Relaxed structures from a DFT study of the In vacancy at the In core of the 90° Shockley partial in InP (F-43m)

They can include metastable forms and reference structures, such as a clean host or a free molecule. Learned potentials proposed many of the starting structures, and made any amorphous part.

The defect in the dipole's cell (In287P288, charge -1), relaxed in r2SCAN:
575
Lattice="20.4103 -20.5032 0.021 22.9027 20.5032 -0.0398 0 0 16.707" pbc="T T T"
P 11.416 -10.668 0.017
P 21.135 -7.263 0.006
P 28.301 -7.263 0.004
In 8.951 -6.357 0.004
In 23.544 -6.398 0.003
In 30.7 -6.431 0.025
P 30.782 -3.862 0.011
P 37.7 -3.924 -0.003
P 23.69 -3.834 0.001
In 18.919 -2.983 0
In 26.097 -2.958 -0.007
P 36.885 2.938 -0.013
P 22.059 2.992 -0.008
P 14.988 3.111 -0.006
In 17.363 3.907 0.004
In 24.477 3.869 -0.012
P 24.594 6.424 -0.006
P 31.882 6.362 0.036
P 17.436 6.45 0.01
In 12.64 7.254 -0.012
In 19.827 7.29 -0.001
In 27.015 7.273 -0.002
In 34.308 7.254 -0.011
P 12.645 9.797 -0.008
P 19.844 9.841 0.004
P 27.052 9.833 -0.01
In 15.038 10.63 0.036
In 22.24 10.707 -0.011
In 29.472 10.695 0.001
P 22.196 13.264 -0.019
P 29.442 13.254 -0.023
In 17.395 14.03 -0.004
In 24.604 14.126 -0.03
In 31.866 3.784 0.111
P 15.008 13.18 0.089
In 14.521 0.599 0.225
In 33.186 -3.084 0.287
P 33.936 -0.612 0.899
In 12.047 0.608 1.533
P 36.01 -0.624 1.737
P 12.762 -3.731 1.947
In 12.672 -6.308 2.036
P 30.045 -0.495 2.008
In 25.372 0.449 1.994
In 40.89 0.45 2.011
P 11.421 3.054 2.04
In 6.744 3.905 2.024
In 9.051 7.291 2.04
In 23.244 17.525 2.036
P 22.894 20.074 1.99
P 17.64 -17.505 2.077
In 20.06 -16.654 2.073
P 19.919 -14.097 2.084
P 27.072 -14.049 2.069
In 15.035 -13.265 2.093
In 22.33 -13.249 2.078
P 15.036 -10.685 2.09
P 22.286 -10.687 2.086
P 29.443 -10.668 2.083
In 31.854 -9.896 2.094
In 10.215 -9.76 2.111
In 17.464 -9.823 2.093
In 24.686 -9.825 2.086
P 31.844 -7.356 2.096
P 17.513 -7.254 2.1
P 24.718 -7.265 2.089
P 10.23 -7.177 2.094
In 19.941 -6.403 2.095
In 27.117 -6.421 2.087
P 27.223 -3.859 2.079
P 5.231 -3.808 2.091
P 20.091 -3.839 2.101
In 36.518 -3.137 2.099
In 22.516 -2.965 2.085
In 29.62 -3.037 2.095
In 7.66 -2.91 2.12
In 15.278 -2.93 2.069
P 15.895 -0.439 2.132
P 22.927 -0.422 2.061
In 4.785 0.424 2.102
In 18.266 0.429 2.115
P 4.386 2.974 2.064
P 18.497 2.986 2.09
P 25.699 2.996 2.064
In 35.551 3.721 2.075
In 28.156 3.829 2.073
In 20.889 3.859 2.088
In 13.78 3.953 2.063
P 35.509 6.318 2.064
P 21 6.416 2.089
P 28.239 6.396 2.08
P 13.838 6.486 2.092
In 30.674 7.245 2.128
In 16.242 7.27 2.1
In 23.401 7.287 2.085
P 16.246 9.816 2.119
P 23.436 9.846 2.081
P 30.704 9.824 2.091
In 18.637 10.67 2.095
In 25.848 10.708 2.078
P 18.592 13.223 2.093
P 25.816 13.267 2.066
In 20.981 14.097 2.072
In 28.234 14.14 2.068
P 20.852 16.653 2.051
In 34.226 -6.536 2.224
P 7.237 -0.375 2.241
P 33.034 2.886 2.249
P 34.169 -3.996 2.409
In 32.351 0.419 2.647
P 12.323 -0.426 3.89
P 39.59 -0.429 4.034
In 28.822 0.431 4.041
In 37.107 0.43 3.984
In 11.632 -2.893 4.097
P 3.535 -0.449 4.143
P 26.432 -0.434 4.135
In 1.139 0.433 4.132
P 14.917 2.975 4.133
P 36.859 2.973 4.143
P 7.861 3.125 4.141
In 39.305 3.839 4.121
In 10.248 3.95 4.131
P 10.248 6.494 4.128
P 24.443 16.654 4.133
In 19.648 17.533 4.126
P 21.227 -17.519 4.173
In 23.631 -16.664 4.177
P 16.281 -14.103 4.175
P 23.503 -14.107 4.176
In 18.706 -13.249 4.173
In 25.896 -13.248 4.177
P 11.42 -10.681 4.191
P 18.677 -10.686 4.176
P 25.848 -10.693 4.178
In 28.243 -9.867 4.176
In 13.835 -9.77 4.173
In 21.094 -9.833 4.176
P 21.136 -7.27 4.179
P 28.245 -7.323 4.179
P 13.861 -7.187 4.158
In 30.658 -6.591 4.19
In 16.309 -6.365 4.188
In 23.542 -6.403 4.177
In 9.032 -6.234 4.187
P 30.641 -4.066 4.168
P 37.71 -3.896 4.201
P 16.429 -3.8 4.202
P 23.68 -3.843 4.173
P 9.064 -3.632 4.189
In 3.95 -2.987 4.173
In 18.893 -2.964 4.187
In 26.085 -2.983 4.166
P 19.344 -0.429 4.249
In 14.713 0.402 4.218
In 21.775 0.44 4.185
P 22.077 2.991 4.171
P 29.351 2.95 4.184
In 17.302 3.834 4.172
In 24.495 3.861 4.158
P 17.404 6.394 4.187
P 24.611 6.423 4.166
P 31.877 6.353 4.24
In 34.311 7.237 4.16
In 12.644 7.293 4.179
In 19.798 7.254 4.177
In 27.031 7.287 4.165
P 12.639 9.835 4.18
P 19.827 9.81 4.179
P 27.079 9.854 4.162
In 15.048 10.619 4.215
In 22.223 10.683 4.17
In 29.502 10.74 4.171
P 22.177 13.24 4.161
P 29.509 13.318 4.153
In 17.398 14.05 4.187
In 24.581 14.101 4.152
In 31.848 3.775 4.331
P 15.029 13.16 4.266
In 8.353 0.61 4.356
In 32.927 -3.122 4.488
P 32.252 -0.631 5.127
In 10.818 0.597 5.661
P 30.172 -0.628 5.95
P 36.135 -0.496 6.13
In 40.831 0.434 6.139
In 29.582 -3.124 6.242
P 4.377 2.977 6.247
P 11.422 3.043 6.183
In 13.806 3.86 6.234
In 28.121 3.858 6.246
P 13.829 6.418 6.246
P 35.559 6.404 6.25
In 9.053 7.282 6.231
P 25.803 13.246 6.239
In 20.975 14.099 6.246
In 28.219 14.114 6.236
P 20.837 16.657 6.22
In 23.229 17.528 6.22
P 22.856 20.077 6.18
P 17.606 -17.516 6.257
In 20.031 -16.663 6.266
P 19.904 -14.104 6.267
P 27.073 -14.065 6.275
In 22.318 -13.256 6.271
In 15.077 -13.221 6.266
P 15.052 -10.653 6.26
P 22.276 -10.693 6.269
P 29.444 -10.672 6.265
In 31.848 -9.874 6.294
In 10.216 -9.763 6.277
In 17.481 -9.814 6.265
In 24.677 -9.834 6.269
P 17.526 -7.252 6.264
P 24.704 -7.275 6.269
P 31.844 -7.332 6.302
P 10.228 -7.181 6.275
In 19.95 -6.403 6.268
In 27.106 -6.449 6.272
In 12.665 -6.299 6.267
P 27.188 -3.892 6.266
P 5.203 -3.841 6.256
P 20.097 -3.844 6.267
P 12.735 -3.717 6.278
In 22.52 -2.973 6.265
In 36.513 -3.045 6.274
In 7.617 -2.913 6.259
In 15.233 -2.912 6.31
P 6.992 -0.43 6.263
P 22.929 -0.431 6.278
In 4.622 0.414 6.273
In 18.096 0.433 6.326
In 25.34 0.463 6.254
P 18.473 2.978 6.266
P 25.679 3.007 6.259
In 20.878 3.842 6.256
In 35.645 3.845 6.274
In 6.751 3.882 6.277
P 20.994 6.403 6.262
P 28.228 6.417 6.262
In 16.221 7.248 6.276
In 23.397 7.271 6.253
In 30.661 7.27 6.304
P 16.239 9.798 6.301
P 23.431 9.83 6.255
P 30.699 9.841 6.266
In 18.632 10.652 6.267
In 25.844 10.689 6.25
P 18.594 13.204 6.266
In 34.237 -6.526 6.369
P 15.637 -0.374 6.449
P 33.221 2.942 6.429
P 34.194 -3.981 6.484
In 33.852 0.467 6.817
P 10.511 -0.445 8.011
In 29.121 0.439 8.194
In 37.372 0.404 8.169
P 13.885 -7.218 8.34
In 26.097 -2.958 8.348
In 11.248 -2.892 8.259
P 26.632 -0.428 8.265
P 39.76 -0.448 8.278
In 1.131 0.427 8.344
In 21.729 0.441 8.348
P 36.883 2.937 8.343
P 7.904 2.963 8.332
P 29.387 2.98 8.312
P 14.981 3.097 8.348
In 10.242 3.892 8.263
In 24.473 3.866 8.346
In 39.302 3.852 8.322
P 10.239 6.445 8.308
In 12.636 7.248 8.329
In 34.309 7.253 8.342
P 12.643 9.793 8.343
P 27.05 9.828 8.346
In 22.234 10.697 8.344
P 29.439 13.248 8.333
P 22.184 13.253 8.336
In 24.59 14.112 8.329
P 24.456 16.665 8.306
In 19.647 17.498 8.319
P 21.234 -17.52 8.351
In 23.648 -16.673 8.378
P 16.283 -14.091 8.359
P 23.514 -14.107 8.356
In 18.708 -13.241 8.36
In 25.903 -13.224 8.366
P 11.416 -10.668 8.371
P 18.675 -10.677 8.359
P 25.872 -10.664 8.356
In 13.84 -9.79 8.355
In 21.092 -9.827 8.359
In 28.272 -9.826 8.357
P 21.135 -7.263 8.36
P 28.301 -7.266 8.36
In 16.327 -6.392 8.357
In 23.543 -6.398 8.358
In 30.7 -6.433 8.381
In 8.946 -6.35 8.364
P 30.783 -3.864 8.365
P 37.698 -3.925 8.351
P 8.839 -3.806 8.367
P 16.469 -3.836 8.361
P 23.69 -3.834 8.355
In 3.967 -2.966 8.356
In 18.914 -2.985 8.363
P 3.546 -0.433 8.406
P 19.316 -0.445 8.381
In 8.085 0.356 8.42
P 22.054 2.989 8.353
In 17.354 3.896 8.356
P 17.432 6.441 8.364
P 24.591 6.421 8.35
P 31.882 6.362 8.389
In 19.822 7.282 8.352
In 27.013 7.27 8.353
P 19.838 9.834 8.359
In 15.036 10.628 8.388
In 29.471 10.691 8.357
P 15.007 13.178 8.443
In 17.394 14.029 8.35
In 31.867 3.783 8.464
In 33.187 -3.085 8.641
In 14.482 0.589 8.577
P 33.937 -0.613 9.252
In 11.944 0.657 9.78
P 36.01 -0.626 10.094
P 12.72 -3.685 10.308
In 25.372 0.449 10.35
P 17.636 -17.506 10.438
In 20.057 -16.655 10.445
P 19.92 -14.098 10.443
P 27.085 -14.1 10.431
In 15.033 -13.265 10.449
In 22.333 -13.252 10.447
P 15.035 -10.685 10.446
P 22.287 -10.689 10.442
P 29.446 -10.688 10.438
In 31.852 -9.904 10.447
In 17.464 -9.824 10.449
In 24.685 -9.824 10.444
P 31.844 -7.362 10.45
P 24.718 -7.265 10.443
P 10.226 -7.176 10.448
In 27.118 -6.422 10.443
In 12.655 -6.272 10.393
P 27.225 -3.861 10.433
P 5.227 -3.81 10.445
In 22.516 -2.967 10.44
In 29.622 -3.038 10.449
In 15.246 -2.937 10.428
P 30.048 -0.496 10.36
P 22.929 -0.425 10.421
In 4.911 0.39 10.446
In 40.879 0.449 10.391
P 4.431 2.951 10.412
P 25.699 2.995 10.42
P 11.409 3.091 10.358
In 35.55 3.722 10.43
In 28.156 3.828 10.427
In 20.873 3.851 10.446
In 13.766 3.965 10.401
P 35.508 6.318 10.419
P 20.992 6.408 10.444
P 28.239 6.395 10.435
P 13.834 6.493 10.438
In 9.051 7.265 10.403
In 23.393 7.281 10.44
P 23.432 9.839 10.435
P 30.704 9.823 10.446
In 18.634 10.668 10.449
In 25.843 10.704 10.432
P 18.59 13.22 10.448
P 25.814 13.262 10.419
In 20.978 14.094 10.428
In 28.231 14.146 10.422
P 20.848 16.65 10.408
In 23.24 17.522 10.398
P 22.875 20.068 10.403
In 10.214 -9.756 10.463
P 17.514 -7.256 10.457
In 19.941 -6.406 10.451
P 20.092 -3.843 10.458
In 36.518 -3.139 10.455
In 7.612 -2.771 10.451
P 15.804 -0.436 10.529
In 18.197 0.424 10.495
P 18.476 2.978 10.45
In 6.833 3.831 10.499
In 30.674 7.245 10.482
In 16.238 7.27 10.451
P 16.244 9.815 10.472
In 34.224 -6.54 10.578
P 33.034 2.886 10.603
P 7.354 -0.266 10.724
P 34.168 -3.999 10.763
In 32.353 0.418 11
P 12.042 -0.353 12.256
In 37.102 0.43 12.344
P 39.58 -0.433 12.405
In 28.825 0.431 12.392
In 10.108 3.858 12.428
P 21.255 -17.52 12.526
In 23.677 -16.692 12.521
P 16.28 -14.104 12.529
P 23.519 -14.124 12.528
In 18.706 -13.251 12.529
In 25.912 -13.258 12.521
P 11.418 -10.679 12.543
P 18.678 -10.688 12.531
P 25.852 -10.7 12.529
In 28.247 -9.875 12.527
In 13.831 -9.763 12.523
In 21.094 -9.836 12.53
P 21.138 -7.274 12.532
P 28.247 -7.329 12.532
P 13.855 -7.178 12.504
In 30.659 -6.594 12.543
In 16.305 -6.366 12.541
In 23.543 -6.404 12.529
In 9.018 -6.221 12.533
P 30.641 -4.068 12.521
P 23.683 -3.845 12.525
P 9.01 -3.644 12.518
In 3.963 -2.963 12.524
In 18.886 -2.969 12.54
In 26.088 -2.984 12.519
In 11.528 -2.883 12.452
P 3.623 -0.425 12.513
P 26.439 -0.436 12.486
In 1.215 0.435 12.502
In 21.762 0.438 12.536
P 7.893 2.732 12.492
P 14.873 2.979 12.486
P 22.071 2.988 12.525
P 29.352 2.95 12.537
P 36.857 2.973 12.499
In 17.276 3.825 12.529
In 39.303 3.839 12.479
In 24.49 3.859 12.511
P 10.242 6.425 12.482
P 17.392 6.387 12.54
P 24.608 6.421 12.52
In 19.789 7.249 12.531
In 34.31 7.24 12.513
In 12.621 7.268 12.525
In 27.028 7.286 12.519
P 12.632 9.816 12.533
P 19.825 9.807 12.532
P 27.076 9.852 12.516
In 22.221 10.684 12.524
In 29.498 10.74 12.524
P 22.182 13.241 12.515
P 29.505 13.314 12.503
In 17.394 14.045 12.542
In 24.588 14.108 12.505
P 24.457 16.66 12.488
In 19.647 17.53 12.484
P 37.709 -3.901 12.556
P 16.421 -3.802 12.552
P 19.327 -0.433 12.6
In 14.538 0.418 12.568
P 31.877 6.354 12.594
In 15.039 10.609 12.568
P 15.026 13.152 12.62
In 31.849 3.776 12.685
In 32.927 -3.123 12.842
P 32.252 -0.632 13.481
P 30.172 -0.629 14.303
P 7.404 -0.258 14.38
In 11.087 0.634 14.365
P 36.126 -0.499 14.485
In 4.943 0.416 14.541
In 40.852 0.437 14.492
P 11.373 3.122 14.548
In 6.843 3.853 14.475
P 22.883 20.08 14.527
P 17.617 -17.514 14.608
In 20.047 -16.667 14.608
P 19.911 -14.106 14.618
P 27.089 -14.085 14.615
In 22.326 -13.262 14.611
In 15.076 -13.221 14.617
P 15.052 -10.654 14.606
P 22.279 -10.697 14.62
P 29.45 -10.681 14.617
In 31.85 -9.877 14.645
In 10.216 -9.761 14.63
In 17.48 -9.815 14.617
In 24.677 -9.833 14.613
P 17.527 -7.255 14.613
P 24.705 -7.275 14.621
P 10.223 -7.18 14.619
In 19.951 -6.405 14.618
In 27.106 -6.449 14.622
In 12.658 -6.296 14.613
P 27.189 -3.893 14.619
P 5.249 -3.801 14.601
P 20.1 -3.848 14.615
P 12.72 -3.708 14.605
In 29.582 -3.124 14.594
In 22.522 -2.976 14.615
In 36.511 -3.046 14.628
In 7.643 -2.776 14.601
P 22.937 -0.435 14.618
In 25.345 0.463 14.602
P 4.446 2.966 14.586
P 18.462 2.977 14.616
P 25.68 3.007 14.609
In 20.871 3.843 14.607
In 35.643 3.846 14.628
In 13.802 3.876 14.597
In 28.122 3.859 14.598
P 13.819 6.426 14.604
P 20.993 6.404 14.615
P 28.228 6.417 14.615
P 35.558 6.406 14.603
In 16.218 7.248 14.63
In 9.057 7.269 14.566
In 23.397 7.276 14.606
P 23.437 9.837 14.608
P 30.699 9.842 14.619
In 18.632 10.652 14.62
In 25.85 10.704 14.603
P 18.598 13.205 14.619
P 25.823 13.264 14.591
In 20.979 14.102 14.599
In 28.241 14.151 14.584
P 20.847 16.661 14.574
In 23.242 17.532 14.57
P 31.845 -7.335 14.656
In 34.236 -6.528 14.722
In 15.223 -2.911 14.656
In 18.061 0.433 14.661
In 30.661 7.271 14.658
P 16.238 9.798 14.654
P 34.193 -3.982 14.839
P 15.583 -0.364 14.762
P 33.22 2.943 14.783
In 33.848 0.468 15.172
P 10.51 -0.49 16.547
In 29.12 0.439 16.547
In 37.371 0.406 16.517
In 11.279 -2.958 16.63
P 26.631 -0.428 16.617
P 39.758 -0.449 16.619
P 21.252 -17.523 16.693
In 23.664 -16.676 16.673
P 16.284 -14.091 16.709
P 23.52 -14.11 16.7
In 18.709 -13.241 16.707
In 25.904 -13.216 16.682
P 18.675 -10.677 16.71
P 25.872 -10.658 16.701
In 13.841 -9.796 16.702
In 21.093 -9.827 16.708
In 28.273 -9.822 16.699
P 13.889 -7.226 16.678
In 16.328 -6.392 16.704
P 8.85 -3.81 16.696
P 16.473 -3.836 16.699
In 3.997 -2.948 16.686
P 3.669 -0.401 16.652
P 19.331 -0.445 16.693
In 1.215 0.429 16.653
In 8.073 0.414 16.692
In 21.741 0.443 16.683
P 7.895 3.002 16.665
P 29.387 2.98 16.665
In 10.241 3.909 16.687
In 39.305 3.852 16.669
P 10.241 6.457 16.667
P 24.481 16.682 16.659
In 19.649 17.499 16.669
